When Si7C6Ge [R3m] (at 4 GPa) is calculated with GFN1-xTB (tight binding), the atomic volume is 12.6 A^3/atom. When ScInSe2Te [#160] is calculated with PBE+D3(BJ), the atomic volume is 26.3 A^3/atom. We ran SevenNet-0 (machine-learned potential) on TiYAl2O6 [#164] and found that its minimum optical phonon frequency ω_min at the Γ point (imaginary modes negative) is 106.8 cm⁻¹. When ordered Ti0.4Zr0.6O2 [#166] (at 2 GPa) is calculated with PW91, the m_e* is 1.32 m_e. When Pt3Cu3Al2 [R-3m] is calculated with PBE, the atomic volume is 14.0 A^3/atom. We ran r²SCAN+rVV10 on BiSbS2 [#156] and found that its density of electronic states g(E) within roughly 0.4 eV on either side of the Fermi level is 0.103 states/eV per atom. When vanadium(V) oxide arsenate (VAsO5) [#2] is calculated with PBE+D3(BJ), the longest V bond length in the first coordination shell is 1.563 Å. We ran PET-OMAD-S (machine-learned potential) on Nb2AsP [Imm2] and found that its atomic volume is 16.4 A^3/atom. We ran PBE on CuIn4 [#12] (at 1.5 GPa) and found that its density of electronic states g(E) within roughly 0.2 eV on either side of the Fermi level is 0.452 states/eV per atom. We ran PBE on CrRuCoGa [#215] and found that its formation energy per atom is -0.13 eV atom⁻¹. We ran PBEsol on Ce3Tl [Pm-3m] (+3% biaxial strain in the (001) plane, other dimensions held) and found that its total magnetic moment per atom is 0.72 μB per atom. We ran HSE06 on Cs2MnTe2 [#72] (ε_[010] = -4.5%, uniaxial) and found that its largest local spin magnetic moment μ_spin is 4.485 μ_B.